Simulation summary

Formula; Symmetry; Case; Theory; Remark; Substitution energy [eV]
BiLaO₆Ti₂; R32; substitutional chlorine impurity at the oxygen site (ClO) (3-fold site), substitution level 1/18; DFT (PBEsol); -; 3.40
elemental phosphorus (P); Cmce; substitutional sulfur (SP), substitution level 1/24; r2SCAN+rVV10; doubtful: it includes the strain energy of another functional's geometry; 0.93
fluorite-type LuH2; Fm-3m; Ti substituting for Lu, 1 in 8; DFT-LDA; doubtful: it includes the strain energy of another functional's geometry; 0.99
layered α-lithium aluminium oxide; -; substitutional phosphorus impurity at the oxygen site (PO), in-plane biaxial strain of -0.75%, (0001) orientation (pseudocubic {111}), 1-in-14 substitution; WC; doubtful: it includes the strain energy of another functional's geometry; 9.81
Mo₂S₅Se₃W₂; Cm; substitutional indium impurity at the molybdenum site (InMo) (next to 5 S and 1 Se), substitution level 1/4; MACE-MPA-0+D3(BJ) (machine-learned potential); -; 3.82
AsGaIn₂Sb₂; P3m1; substitutional aluminum impurity at the indium site (AlIn) (next to 3 As and 1 Sb), substitution level 1/8; DFT (PBE); -; -0.12
wurtzite cadmium monosulfide; -; substitutional bromine impurity at the sulfur site (BrS), substitution level 1/18; SCAN; doubtful: it includes the strain energy of another functional's geometry; 1.01
MoSSe; P6̄m2; substitutional antimony impurity at the selenium site (SbSe) (site 2 of 2), substitution level 1/12; DFT-LDA; doubtful: it includes the strain energy of another functional's geometry; 1.99
Al₃As₃Ga₂InP₃; Cm; substitutional tin impurity at the phosphorus site (SnP) (site 1 of 2), substitution level 1/9; PET-OMAD-S+D3(BJ) (machine-learned potential); -; 1.88
rock-salt scandium monosulphide; -; substitutional bromine impurity at the sulfur site (BrS), substitution level 1/16; vdW-DF-cx; doubtful: it includes the strain energy of another functional's geometry; 2.13
Pb₂SSe; R3̄m; substitutional aluminum impurity at the lead site (AlPb), substitution level 1/14; DFT (PBEsol); doubtful; -0.45
LaRhSi₃; I4mm; substitutional antimony impurity at the silicon site (SbSi) (5-fold site), substitution level 1/15; DFT (PBE); doubtful: it includes the strain energy of another functional's geometry; 0.65
chalcopyrite zinc tin diphosphide; I4̄2d; substitutional indium impurity at the tin site (InSn), substitution level 1/8; DFT (PBE); doubtful: it includes the strain energy of another functional's geometry; 0.35
C₃GeSi₄; Pmm2; substitutional gallium impurity at the silicon site (GaSi) (next to 2 C), substitution level 1/16; PET-MAD-S 1.6 (machine-learned potential); -; -0.39
MoTe₄W; P6̄m2; substitutional indium impurity at the molybdenum site (InMo), substitution level 1/4; DFT (PBE); doubtful: it includes the strain energy of another functional's geometry; 2.26
Al₄C₅HfZr; R3m; substitutional phosphorus impurity at the carbon site (PC) (site 4 of 5), substitution level 1/15; SevenNet-l3i5 (machine-learned potential); -; -0.03
CSi₆Sn; P1; substitutional magnesium impurity at the tin site (MgSn), substitution level 1/4; DFT (PBEsol); -; -0.24
Co₃MoNi₃Ta; Amm2; substitutional vanadium impurity at the tantalum site, substitution level 1/4; DFT (PBEsol); -; 0.47
TaWMoP3; P3m1; Zr substituting for Ta, 1 in 4; r2SCAN meta-GGA; -; -0.74
AlClH₆O₄; C2/c; substitutional iodine impurity at the chlorine site (ICl), substitution level 1/4; RPBE; doubtful: it includes the strain energy of another functional's geometry; 1.06
BCa₃N₃; P4/mmm; substitutional carbon impurity at the nitrogen site (CN) (next to 1 B), substitution level 1/12; PBE+D3(BJ); doubtful: it includes the strain energy of another functional's geometry; 3.16
W4S5Se3; P3m1; Cl substituting for S (site 4 of 5), 1 in 15; PET-OMat-S+D3(BJ) (machine-learned potential); -; 0.81
Ba3SrNb2O9; P-3m1; Ta substituting for Nb, 1 in 4; MACE-MPA-0+D3(BJ) (machine-learned potential); -; -1.20
Ga₂SSe; P6̄m2; substitutional bismuth impurity at the sulfur site (BiS), substitution level 1/8; DFT-LDA; doubtful: it includes the strain energy of another functional's geometry; 2.54
Li5Al4; C2/m; Pb substituting for Al (next to 3 Al and 11 Li), 1 in 32; DFT (PBE); -; 0.12
AlN₂Sc; C2/m; substitutional lead impurity at the aluminum site (PbAl) (site 2 of 2), substitution level 1/6; DFT (PBEsol); doubtful: it includes the strain energy of another functional's geometry; 6.28
Ge₂O₈SiSn; Cmm2; substitutional gallium impurity at the germanium site (GaGe) (site 1 of 2), substitution level 1/4; DFT-LDA; doubtful: it includes the strain energy of another functional's geometry; 1.23
ScN; I4/mmm; O substituting for N, under -3% of biaxial strain in the (001) plane, 1 in 16; MACE-MPA-0 (machine-learned potential); -; -3.55
Al₂InN₄Sc; R3m; substitutional mercury impurity at the indium site (HgIn), substitution level 1/4; PET-MAD-S 1.6 (machine-learned potential); -; 3.55
MoReS₃Te; P3m1; substitutional selenium impurity at the tellurium site (SeTe), substitution level 1/4; PET-OMat-S (machine-learned potential); doubtful: it includes the strain energy of another functional's geometry; -0.71
MnNiP; P6̄2m; substitutional carbon impurity at the phosphorus site (CP) (next to 6 Mn and 3 Ni), substitution level 1/9; PET-OMat-S (machine-learned potential); -; 2.77
Hf₂S₃Se₃Zr; P3m1; substitutional bromine impurity at the sulfur site (BrS) (site 3 of 3), substitution level 1/12; rev-vdW-DF2; -; 0.33